We ran ωB97M-V//r2SCAN+rVV10 with a CCSD(T) cluster correction on the etch step (*O)2Si(OH)2 + HCl(g) → (*O)2SiCl(OH) + H2O(g) (HCl replacing OH) on hydroxylated α-quartz SiO2(0001) surface with a geminal silanol density of 9.7 OH/nm² (1.44 nm² slab cell) (remark: not checked against measurements) and found that its E_ads before reaction (negative = bound) is -0.18 eV, its overall reaction energy, separated reactants to separated products is 0.52 eV, its reaction energy to the adsorbed products, referenced to the separated reactants, excluding desorption is 0.09 eV and its energy of the desorbed gaseous product relative to its adsorbed state is 0.43 eV.

When the etch step (*Si)(*SiH)2SiH + HF(g) → (*Si)(*SiH)2SiF + H2(g) (HF replacing H) on Si(110), with one H on each top Si atom (1.25 nm² cell) is calculated with HSE06-D3(BJ)//r2SCAN+rVV10 with a ωB97M-V cluster correction (remark: not checked against measurements), the adsorption energy E_ads before reaction (negative = exothermic) is -0.11 eV, the overall reaction energy (isolated reactants to isolated products) is -0.94 eV, the E(adsorbed products) − E(separated reactants) is -0.98 eV and the energy required to desorb the volatile reaction product is 0.04 eV.

We ran ωB97M-V//r2SCAN+rVV10 on the reaction AsH3(g) + H* → AsH2* + H2(g) (exchange with a surface group; the two bonds swap partners) at a surface Ge atom next to Ge on H-covered Si(001)-2×1 (2.36 nm² cell) (remark: not checked against measurements) and found that its E_ads before reaction (negative = bound) is -0.24 eV, its reaction energy ΔE, separated reactants → separated products is -0.44 eV, its reaction energy to the adsorbed product state, referenced to the separated reactants, before desorption is -0.51 eV and its energy needed to release the adsorbed product into the gas phase is 0.07 eV.

When the etch step *Hf + *OH + HF(g) → *Hf-F + H2O(g) (HF turning OH into H2O; once the site has reacted with 1 HF) on bare amorphous HfO2 (1.19 nm² cell) is calculated with RPBE//r2SCAN+rVV10 (remark: not checked against measurements; one patch of a glass that a learned potential made), the E_ads before reaction (negative = bound) is -0.14 eV, the overall reaction energy, separated reactants to separated products is -0.18 eV, the reaction energy to the adsorbed products, referenced to the separated reactants, excluding desorption is -0.28 eV and the energy of the desorbed gaseous product relative to its adsorbed state is 0.10 eV.

We ran r2SCAN+rVV10 on the etch step (*N)2(*NH)SiH + H2O(g) → (*N)2(*NH)Si(OH) + H2(g) (H2O replacing H) on β-Si3N4(0001) with a mixed termination of 6.0 NH2 nm⁻² and 6.0 NH nm⁻² (A_cell = 1.50 nm²) (remark: not checked against measurements) and found that its adsorption energy E_ads before reaction (negative = exothermic) is -0.62 eV, its overall reaction energy (isolated reactants to isolated products) is -1.36 eV, its E(adsorbed products) − E(separated reactants) is -1.42 eV and its energy required to desorb the volatile reaction product is 0.06 eV.

When the reaction Ge-H* + Hf(NMe2)4 → Ge-Hf(NMe2)3* + HNMe2 (ligand exchange on a hydrogen-ended surface) on H-ended Ge(111), one H bonded to each top-layer Ge atom (in-plane supercell area 1.25 nm²) is calculated with ωB97M-V//r2SCAN+rVV10 (remark: not checked against measurements), the E_ads before reaction (negative = bound) is -0.73 eV, the reaction energy ΔE, separated reactants → separated products is -0.50 eV, the reaction energy to the adsorbed product state, referenced to the separated reactants, before desorption is -0.90 eV and the energy needed to release the adsorbed product into the gas phase is 0.40 eV.

We ran rev-vdW-DF2//r2SCAN+rVV10 on the etch step SF6(g) → 3 F (each on 1 Si) + SF3 (near the surface, with no covalent bond to it), where the SF3 is held as a cation (SF6 breaking its S-F bond) on adsorbate-free CoSi2 (111) facet ending in a Si–Co–Si sandwich (1.10 nm² slab cell) (remark: not checked against measurements) and found that its E_ads before reaction (negative = bound) is -0.17 eV and its reaction energy with the separated reactants as the zero of energy is -4.27 eV.

We ran r2SCAN+rVV10 on the ligand transfer F* + SiCl4 → Cl* + SiFCl3, which hands Cl to a top Zr atom (originally bonded to 6 F) on β-ZrF4(-111) (1.80 nm² cell) (remark: not checked against measurements) and found that its E_ads before reaction (negative = bound) is -0.55 eV, its overall reaction energy, separated reactants to separated products is -0.27 eV, its reaction energy to the adsorbed products, referenced to the separated reactants, excluding desorption is -0.68 eV and its energy of the desorbed gaseous product relative to its adsorbed state is 0.41 eV.